## hexagonal Pt$_2$Zn$_3$Sn$_2$ (No. 194)
r2SCAN+rVV10 results
formation enthalpy: -0.5 eV atom⁻¹